DFT results

AlBP2 (I-42d) | r2SCAN+rVV10 | density: 2.65 g/cm³ | energy above competing phases: 174 meV/atom | cohesive energy: 4.72 eV/atom
La2Si7C5N4F2 (Cmc2_1) | r²SCAN | density: 4.51 g/cm³ | energy above competing phases: 23 meV/atom | cohesive energy: 6.27 eV/atom
Pd7Zn8 (Immm) | r²SCAN | density: 10.09 g/cm³ | energy above competing phases: 7 meV/atom | cohesive energy: 3.26 eV/atom | states at Fermi level: 0.22 per eV per atom
SnSi4 (R-3m) | r²SCAN | density: 3.36 g/cm³ | energy above competing phases: 110 meV/atom | cohesive energy: 4.28 eV/atom
NbWO4 (I4_1md) | optB86b-vdW | density: 8.19 g/cm³ | energy above competing phases: 51 meV/atom | states at Fermi level: 0.29 per eV per atom
Al2BiSb2 (P3m1) | r²SCAN | density: 5.43 g/cm³ | energy above competing phases: 28 meV/atom | cohesive energy: 3.10 eV/atom | states at Fermi level: 0.09 per eV per atom
Mg2IrSn (P6_3/mmc) | r²SCAN | density: 7.79 g/cm³ | energy above competing phases: -93 meV/atom | cohesive energy: 3.90 eV/atom | states at Fermi level: 0.37 per eV per atom
Rh2Ir (P6_3/mmc) | r²SCAN | density: 15.85 g/cm³ | energy above competing phases: 35 meV/atom | cohesive energy: 5.99 eV/atom | states at Fermi level: 1.10 per eV per atom